Computed values

Task: estimate the DFT-r2SCAN result for In3Zn (space group P4/mmm).
Answer: dNN(Zn–In) 2.99 Å and minimum In–In interatomic distance 3.24 Å

Task: estimate the r2SCAN+rVV10 result for Al2MnTe4 (space group P-42m).
Answer: dNN(Al–Te) 2.64 Å and dNN(Mn–Te) 2.72 Å

Task: estimate the r2SCAN+rVV10 result for AuCN (space group P6mm).
Answer: dNN(C–N) 1.16 Å and dNN(Au–C) 1.93 Å

Q: What does r2SCAN+U give for LiCr(PO4)F (space group P-1)?
A: The dNN(P–O) is 1.52 Å, the dNN(Li–F) is 1.92 Å and the dNN(Cr–O) is 1.93 Å.

Q: What does DFT-r2SCAN give for CdGa2Li8 (space group R-3m)?
A: The minimum Ga–Ga interatomic distance is 2.55 Å, the minimum Li–Li interatomic distance is 2.59 Å, the dNN(Li–Ga) is 2.75 Å and the dNN(Li–Cd) is 2.83 Å.

Q: What does DFT-r2SCAN give for PaU3S4 (space group R-3m)?
A: The dNN(Pa–S) is 2.78 Å and the dNN(U–S) is 2.78 Å.

Task: estimate the DFT-r2SCAN result for Co3GeMg2 (space group P63/mmc).
Answer: minimum Co–Co interatomic distance 2.36 Å, dNN(Co–Ge) 2.47 Å and dNN(Mg–Co) 2.85 Å

Q: What does DFT-r2SCAN give for CuLa4O12Rh2Zn (space group P-1)?
A: The dNN(Rh–O) is 1.99 Å, the dNN(Cu–O) is 2.03 Å, the dNN(Zn–O) is 2.04 Å and the dNN(La–O) is 2.39 Å.

Task: estimate the r2SCAN+rVV10 result for La4Se5S (space group Immm).
Answer: dNN(La–Se) 2.93 Å and dNN(La–S) 2.96 Å

Task: estimate the DFT-r2SCAN result for gallium orthotantalate (GaTaO4) (space group C2/m).
Answer: dNN(Ta–O) 1.81 Å and dNN(Ga–O) 1.87 Å

Q: What does DFT-r2SCAN give for NiPt5Sc6 (space group Cmmm)?
A: The dNN(Sc–Pt) is 2.76 Å and the dNN(Sc–Ni) is 2.80 Å.

Task: estimate the DFT-r2SCAN result for Mo2Nb2Zr (space group Cmcm).
Answer: dNN(Nb–Mo) 2.69 Å and dNN(Zr–Mo) 2.83 Å

Task: estimate the DFT-r2SCAN result for scandium(III) tellurite (Sc2(TeO3)3) (space group P63/m).
Answer: dNN(Te–O) 1.85 Å and dNN(Sc–O) 2.03 Å

Task: estimate the DFT-r2SCAN result for CoCuHf4 (space group P4/mmm).
Answer: dNN(Hf–Co) 2.76 Å and dNN(Hf–Cu) 2.83 Å

Q: What does DFT-r2SCAN give for AlRhY4 (space group F-43m)?
A: The dNN(Y–Rh) is 2.80 Å, the minimum Al–Al interatomic distance is 2.96 Å and the dNN(Y–Al) is 3.31 Å.

Q: What does DFT-r2SCAN give for Pd2Pt3W (space group Cmmm)?
A: The dNN(Pd–Pt) is 2.71 Å, the dNN(W–Pd) is 2.71 Å and the minimum Pt–Pt interatomic distance is 2.74 Å.

Task: estimate the DFT-r2SCAN result for Ti4Co3Ir (space group R-3m).
Answer: dNN(Ti–Co) 2.57 Å and dNN(Ti–Ir) 2.63 Å

Q: What does DFT-r2SCAN give for hexagonal close-packed elemental magnesium?
A: The minimum Mg–Mg interatomic distance is 3.16 Å.

Task: estimate the DFT-r2SCAN result for Fe5GaP (space group P4/mmm).
Answer: dNN(Fe–P) 2.31 Å and dNN(Fe–Ga) 2.57 Å

Task: estimate the r2SCAN+rVV10 result for Ba2Pd4Sb3Sr (space group P-4m2).
Answer: dNN(Pd–Sb) 2.64 Å, dNN(Sr–Pd) 2.89 Å and dNN(Ba–Pd) 3.49 Å

Task: estimate the r2SCAN+rVV10 result for Br6Cs2KTl3 (space group C2/m).
Answer: dNN(Tl–Br) 3.09 Å, dNN(K–Br) 3.18 Å and dNN(Cs–Br) 3.53 Å

Q: What does DFT-r2SCAN give for Ca2Ni3RhAs4 (space group P-4m2)?
A: The dNN(Ni–As) is 2.33 Å, the dNN(Rh–As) is 2.48 Å and the dNN(Ca–As) is 3.12 Å.

Q: What does DFT-r2SCAN give for MgIr3P2 (space group C2/m)?
A: The dNN(Ir–P) is 2.22 Å and the dNN(Mg–Ir) is 2.74 Å.

Q: What does DFT-r2SCAN give for CuAuSn (space group I4/mmm)?
A: The dNN(Cu–Au) is 2.66 Å and the dNN(Au–Sn) is 2.75 Å.

Q: What does DFT-r2SCAN give for BaPd2InSn (space group P4/nmm)?
A: The dNN(Pd–In) is 2.71 Å, the dNN(Pd–Sn) is 2.74 Å and the dNN(Ba–Pd) is 3.51 Å.

Task: estimate the DFT-r2SCAN result for AlGaV4 (space group P4/mmm).
Answer: minimum V–V interatomic distance 2.54 Å, dNN(V–Ga) 2.68 Å and dNN(V–Al) 2.71 Å

Q: What does DFT-r2SCAN give for GaHf4N2Sn (space group P-6m2)?
A: The dNN(Hf–N) is 2.24 Å, the dNN(Hf–Ga) is 2.87 Å and the dNN(Hf–Sn) is 3.03 Å.

Q: What does DFT-r2SCAN give for As2Cu4La (space group P42/mnm)?
A: The dNN(Cu–As) is 2.48 Å and the dNN(La–As) is 3.04 Å.

Task: estimate the r2SCAN+rVV10 result for CrKSe4Sn (space group Pm).
Answer: dNN(Cr–Se) 2.56 Å, dNN(Sn–Se) 2.67 Å and dNN(K–Se) 3.26 Å

Q: What does DFT-r2SCAN give for Os3Sn7 (space group Im-3m)?
A: The dNN(Os–Sn) is 2.75 Å.

Q: What does DFT-r2SCAN give for Au2SnTi (space group P4/mmm)?
A: The minimum Au–Au interatomic distance is 2.92 Å and the dNN(Ti–Sn) is 2.92 Å.

Task: estimate the DFT-r2SCAN result for Li4Ca3Ge2N6 (space group C2/m).
Answer: dNN(Ge–N) 1.82 Å, dNN(Li–N) 1.94 Å and dNN(Ca–N) 2.41 Å